DFT results

r2SCAN predicts that the (001) surface of IrIn2O6 [P42/mnm] (19.7 Å film) has a magnetic moment of 0.22 μ_B/atom.
mBJ gives orthorhombic Hf2ZrN4 [Cmcm] a computed bandgap energy of 0.74 eV.